Q: What does optPBE-vdW give for LaCu in P63/mmc?
A: The density of states within about 0.2 eV of the Fermi level is 1.283 states/eV per atom.

As measured, PtSn (P63/mmc) has a formation enthalpy of -117 kJ/mol (NiAs type, 298 K).
Task: estimate the PET-OMat-S (machine-learned potential) result for NiAs-type PtSn in P63/mmc.
Answer: energy of formation -0.58 eV/atom

Task: estimate the DFT-PBEsol result for UCo₄Sn in F4̄3m (under uniaxial strain of +1% in the [111] direction).
Answer: volume 13.5 Å³/atom

Task: estimate the SOGGA result for Hg₄Cd₃Se₂Te₅ in R3m.
Answer: energy of formation -0.23 eV/atom